Calculated properties

| crystal | theory | remark | reaction barrier referenced to the separately adsorbed reactants [eV] |
|---|---|---|---|
| conversion of adsorbed IrF6 and adsorbed boron into adsorbed IrF5 and adsorbed BF on Ir(100) | rev-vdW-DF2 | this method missed its lab check | 0.65 |